Simulation summary

| crystal | symmetry | theory | remark | E_surf [J m-2] |
|---|---|---|---|---|
| inverse spinel cadmium thioindate(011) surface | Imma | r²SCAN | perhaps lowered by a distortion | 0.50 |